DFT results

| formula | space group | theory | result |
|---|---|---|---|
| rhombohedral ScCu4ZnAl2 | R-3m | r²SCAN | electrons per atom (filled shells, Al 3p) 3.0; band centre from the Fermi level (filled shells, Al 3p) -3.40 eV |
| tetragonal Pd6CuAu | P4/mmm | r²SCAN | bulk modulus 175 GPa |
| rhombohedral Sr2Pd6AlP | R-3m | r²SCAN | interband ε2 (3 eV) 11; interband ε2 (5 eV) 4.8 |
| orthorhombic Y10NiSb5 | Pmc2_1 | r2SCAN+rVV10 | site moments (Ni) 0.06 μB |